Computed values

* zirconium tritelluride [P2_1/m], Se substituting for Te (site 3 of 3), on 1 of 24 sublattice sites: PET-OMat-S (machine-learned potential) (remark: doubtful: it includes the strain energy of another functional's geometry) substitution energy -0.24 eV
* zinc molybdenum oxide [P2/c], P substituting for Zn, on 1 of 4 sublattice sites: r2SCAN net spin moment of the cell 3 μB, largest spin moment on one atom 1.085 μB
* GeSi3C [R3m], Co substituting for Si (site 3 of 6), 1 in 18: PBEsol (remark: doubtful: it relaxed to a cell whose proportions differ from the given one's by over 8%) density of states within about 0.4 eV of the Fermi level 0.201 states/eV per atom
* Mn2FeGa [F-43m], (110) slab, 6.0 Å thick film: BEEF-vdW (remark: doubtful) net moment 1.31 μB per atom
* Sc6Au5Ga [C2/m]: r2SCAN+SOC density of states within about 0.4 eV of the Fermi level 0.654 states/eV per atom
* CsAuC2 [P4/mmm], (110) slab, 16.7 Å thick film: TASK ionization potential 4.33 eV
* zinc-blende magnesium selenide [F-43m], Rh substituting for Mg, 3.7% Rh doping: MGGAC net spin moment of the cell 2.996 μB, largest spin moment on one atom 2.092 μB
* MnFe2Ni3 [P4/mmm], (101) slab, 9.5 Å thick film: HSE06 theoretical band gap 0.00 eV